DFT results

Task: estimate the ωB97M-V/SMD//B3LYP-D4 result for the second transition state in the aqueous cleavage of the Si-F bond of Si(OH)3-F by OH⁻ (6 further explicit waters, etchant at 1 mol/L, associative path; at this point: Si-F breaks).
Answer: WBI of the Si–F bond to the leaving group 0.19, intrinsic atomic orbital partial charge on the central silicon atom 1.91 e and IAO charge on the leaving F -0.73 e